DFT results

| compound | case | theory | remark | E_B(Mo 3d5/2) (E_F = 0, calibrated to one experimental line) [eV] | Mo 3d5/2 relative binding energy (substrate line set to zero) [eV] |
|---|---|---|---|---|---|
| Mo(110)-(2×1) with 0.5 ML of O in threefold hollow sites | surface Mo atom (bonded to O and 10 Mo, and to N of the adsorbate; 1.0 Å below the adsorbate-free surface's top heavy atom) beside intact adsorbed BuNH2, adsorption density 0.89 nm⁻² | PBEsol ΔSCF on r2SCAN+rVV10 geometries | its lab check passed, but had no case like this | 228.09 | 0.19 |